DFT results

Mn(Pt) (site 1 of 4) in beta-Pt₃Nb (4.17% Mn) was studied in DFT-r2SCAN, where its density of states within about 0.4 eV of the Fermi level equals 0.485 states/eV per atom, its spin polarisation near the Fermi level equals -9.45 %, its net spin moment of the cell equals 3.583 μB and its largest spin moment on one atom equals 3.950 μB.

Within DFT-HSE06, a (100)-oriented surface of avogadrite (KBF₄) in Pnma, No. 62 (8.6 Å film) is found to have a mean distance to the nearest neighbour of 1.605 Å, a distance between the film's outermost nuclei of 8.059 Å and a shortest distance between two atoms of 1.382 Å.

Within DFT-r2SCAN, Ni(Pd) (site 1 of 4) in Zn₂Pd₉Pt in P4/mmm, No. 123 (1 in 36) (remark: doubtful) is found to have a spin polarisation near the Fermi level of -17.69 % and a net spin moment of the cell of 8.284 μB.

A slab cut parallel to the (001) plane of PbBa₄At₄ (about 11 Å thick (on the ordered crystal's own axes), with I for the outermost At) was studied in TASK, where its electron affinity equals 1.33 eV.

PtMo₂Se₆ in C2/m, No. 12 was studied in r2SCAN+rVV10, where its volume equals 21.9 Å³/atom.

Within PBEsol+SOC, the (110) surface of CrMn2Co in P4/mmm (4.0 Å film) (remark: doubtful) is found to have a work function of 4.77 eV.

Within WC, Au₂Ag₄Pd₃Mn₂ in C2/m, No. 12 is found to have a magnetic moment of 0.78 μB/atom.

BaCuO2 in P3121 was studied in DFT-r2SCAN, where its density of states within about 0.4 eV of the Fermi level equals 0.518 states/eV per atom.

Within r2SCAN+rVV10, the (010) surface of AlBN2 in Pc (5.6 Å film) (remark: doubtful: it includes the strain energy of another functional's geometry) is found to have a surface energy of 2.65 J/m2.

a NiNaO₂(010) slab in Pmmn, No. 59 (9.0 Å film) was studied in DFT-HSE06, where its calculated band gap equals 1.03 eV.

Within DFT-HSE06, a GaPd₂Sr(101̄0) slab in P6₃/mmc, No. 194 (11.3 Å film) is found to have a calculated band gap of 0.00 eV.

BaRuTeO6 in P312 was studied in r2SCAN+rVV10, where its largest spin moment on one atom equals 1.288 μB.